Computed values

Task: estimate the PBEsol result for tetragonal Mg2SnSiP4 (I-4).
Answer: average volume per atom 22.7 Å³ per atom

Task: estimate the r2SCAN result for tetragonal LiSr2NSe (P4/mmm).
Answer: average volume per atom 21.8 Å³ per atom